{"formula": "La2RhPt3Sn4", "sg": "P-4m2", "case": "119Sn Mössbauer spectrum", "xc": "DFT-r2SCAN", "⟨δ⟩ relative to CaSnO₃ or SnO₂ [mm/s]": 1.58}
{"formula": "Ba₂MgRh₄Sn₃", "sg": "P4̄m2", "case": "119Sn Mössbauer parameters", "xc": "DFT-r2SCAN", "⟨δ⟩ relative to CaSnO₃ or SnO₂ [mm/s]": 1.79}